Simulation summary

Fe5CoPt4 (space group Pmmm, orthorhombic) was studied in r²SCAN, where its DOS at the Fermi level (SOC included) equals 0.61 per eV per atom and its cohesive energy E_c including the spin-orbit interaction equals 5.08 eV atom⁻¹.

Within HSE, Lu(CH3ON)2(HCO2)3 (space group C2, monoclinic) is found to have a computed minimum direct band gap of 6.46 eV and a computed band gap including spin-orbit coupling of 6.37 eV.